Simulation summary

When PdAl2O4 (I-42d) is calculated with r²SCAN, the shear modulus is 52 GPa and the Young's modulus of elasticity is 136 GPa.